Calculated properties

* In4AlS6 (space group Cc): r2SCAN+rVV10 modulus of rigidity 13.0 GPa, E 34.8 GPa, negative ratio of transverse to axial strain 0.33, calculated density 4.05 g/cc, inverse volume compressibility 34.2 GPa, A^U 0.69